Calculations on Ga on Si's site next to In on Si's site in diamond cubic Si (space group Fd-3m) (in its lowest form at each charge) with hybrid DFT (HSE06) yield a thermodynamic transition level ε(0/-1) relative to the valence band maximum at a hydrostatic volumetric strain of -1.5% of 0.658 eV, a thermodynamic transition level ε(0/-1) relative to the valence band maximum at a hydrostatic volumetric strain of +1.5% of 0.680 eV, a charge transition level ε(0/-1) relative to the VBM at -2% biaxial strain in the (001) plane, most favorable defect orientation of 0.593 eV, a charge transition level ε(0/-1) relative to the VBM at +2% biaxial strain in the (001) plane, most favorable defect orientation of 0.540 eV, a thermodynamic transition level (0/-1) relative to the valence band maximum, uniaxial stress along [110] giving -1% strain, energetically preferred orientation of 0.618 eV and a thermodynamic transition level (0/-1) relative to the valence band maximum, uniaxial stress along [110] giving +1% strain, energetically preferred orientation of 0.651 eV.
Calculations on an As atom occupying an Al lattice site (AsAl) in w-AlN (most stable configuration of each charge state) with hybrid DFT (HSE06) (remark: not checked against measurements) yield a thermodynamic transition level ε(+2/0) relative to the valence band maximum at a hydrostatic volumetric strain of -1.5% of 3.344 eV, a thermodynamic transition level ε(+2/0) relative to the valence band maximum at a hydrostatic volumetric strain of +1.5% of 3.217 eV, a defect level E(+2/0) − E_v, (001) biaxial strain of -2% of 3.452 eV, a defect level E(+2/0) − E_v, (001) biaxial strain of +2% of 3.088 eV, a thermodynamic transition level (+2/0) relative to the valence band maximum, uniaxial stress along [100] giving -1% strain, energetically preferred orientation of 3.316 eV and a thermodynamic transition level (+2/0) relative to the valence band maximum, uniaxial stress along [100] giving +1% strain, energetically preferred orientation of 3.244 eV.
Calculations on an interstitial Fe atom (Fe(i)) in hexagonal GaN (most stable configuration of each charge state) with hybrid DFT (HSE06) (remark: not checked against measurements) yield a thermodynamic transition level ε(+3/+2) relative to the valence band maximum at a hydrostatic volumetric strain of -1.5% of 0.101 eV, a thermodynamic transition level ε(+3/+2) relative to the valence band maximum at a hydrostatic volumetric strain of +1.5% of 0.180 eV, a defect level E(+3/+2) − E_v, (001) biaxial strain of -2% of 0.020 eV, a defect level E(+3/+2) − E_v, (001) biaxial strain of +2% of 0.122 eV, a thermodynamic transition level (+3/+2) relative to the valence band maximum, uniaxial stress along [100] giving -1% strain, energetically preferred orientation of 0.079 eV and a thermodynamic transition level (+3/+2) relative to the valence band maximum, uniaxial stress along [100] giving +1% strain, energetically preferred orientation of 0.113 eV.
With hybrid DFT (HSE06), we obtain for Hg on Si's site in 4H-SiC (space group P63mc) (in its lowest form at each charge) (remark: not checked against measurements) a thermodynamic transition level ε(-1/-2) relative to the valence band maximum at a hydrostatic volumetric strain of -1.5% of 1.646 eV, a thermodynamic transition level ε(-1/-2) relative to the valence band maximum at a hydrostatic volumetric strain of +1.5% of 1.613 eV, a defect level E(-1/-2) − E_v, (001) biaxial strain of -2% of 1.656 eV, a defect level E(-1/-2) − E_v, (001) biaxial strain of +2% of 1.454 eV, a thermodynamic transition level (-1/-2) relative to the valence band maximum, uniaxial stress along [100] giving -1% strain, energetically preferred orientation of 1.613 eV and a thermodynamic transition level (-1/-2) relative to the valence band maximum, uniaxial stress along [100] giving +1% strain, energetically preferred orientation of 1.614 eV.
With hybrid DFT (HSE06), we obtain for a Mo atom occupying an Al lattice site (MoAl) in sapphire (Al2O3) (most stable configuration of each charge state) (remark: the supercell may bias an open shell's anisotropy; not checked against measurements) a thermodynamic transition level ε(0/-1) relative to the valence band maximum at a hydrostatic volumetric strain of -1.5% of 6.721 eV, a thermodynamic transition level ε(0/-1) relative to the valence band maximum at a hydrostatic volumetric strain of +1.5% of 6.635 eV, a defect level E(0/-1) − E_v, (001) biaxial strain of -2% of 6.747 eV, a defect level E(0/-1) − E_v, (001) biaxial strain of +2% of 6.331 eV, a (0/-1) charge transition level above the VBM at -1% strain under uniaxial stress along [100] of 6.670 eV and a (0/-1) charge transition level above the VBM at +1% strain under uniaxial stress along [100] of 6.618 eV.
Calculations on a single vacancy (VC) in diamond (C) (most stable configuration of each charge state) with hybrid DFT (HSE06) (remark: the spin is unsure) yield a thermodynamic transition level ε(+1/0) relative to the valence band maximum at a hydrostatic volumetric strain of -1.5% of 0.760 eV, a thermodynamic transition level ε(+1/0) relative to the valence band maximum at a hydrostatic volumetric strain of +1.5% of 0.749 eV, a charge transition level ε(+1/0) relative to the VBM at -2% biaxial strain in the (001) plane, most favorable defect orientation of 0.602 eV, a charge transition level ε(+1/0) relative to the VBM at +2% biaxial strain in the (001) plane, most favorable defect orientation of 0.433 eV, a thermodynamic transition level (+1/0) relative to the valence band maximum, uniaxial stress along [110] giving -1% strain, energetically preferred orientation of 0.705 eV and a thermodynamic transition level (+1/0) relative to the valence band maximum, uniaxial stress along [110] giving +1% strain, energetically preferred orientation of 0.711 eV.
With hybrid DFT (HSE06), we obtain for a C atom occupying a Si lattice site next to an interstitial Cu atom (C(Si)–Cu(i)) in α-quartz SiO2 (space group P3221) (most stable configuration of each charge state) (remark: the supercell may bias an open shell's anisotropy; not checked against measurements) a thermodynamic transition level ε(+1/0) relative to the valence band maximum at a hydrostatic volumetric strain of -1.5% of 4.691 eV, a thermodynamic transition level ε(+1/0) relative to the valence band maximum at a hydrostatic volumetric strain of +1.5% of 4.350 eV, a defect level E(+1/0) − E_v, (001) biaxial strain of -2% of 5.070 eV, a thermodynamic transition level (+1/0) relative to the valence band maximum, uniaxial stress along [100] giving -1% strain, energetically preferred orientation of 4.643 eV and a thermodynamic transition level (+1/0) relative to the valence band maximum, uniaxial stress along [100] giving +1% strain, energetically preferred orientation of 4.382 eV.
With hybrid DFT (HSE06), we obtain for a Hg atom occupying a Si lattice site (HgSi) in β-Si3N4 (most stable configuration of each charge state) (remark: the supercell may bias an open shell's anisotropy; not checked against measurements) a thermodynamic transition level ε(-1/-2) relative to the valence band maximum at a hydrostatic volumetric strain of -1.5% of 1.609 eV, a thermodynamic transition level ε(-1/-2) relative to the valence band maximum at a hydrostatic volumetric strain of +1.5% of 1.512 eV, a defect level E(-1/-2) − E_v, (001) biaxial strain of -2% of 1.672 eV, a thermodynamic transition level (-1/-2) relative to the valence band maximum, uniaxial stress along [100] giving -1% strain, energetically preferred orientation of 1.576 eV and a thermodynamic transition level (-1/-2) relative to the valence band maximum, uniaxial stress along [100] giving +1% strain, energetically preferred orientation of 1.577 eV.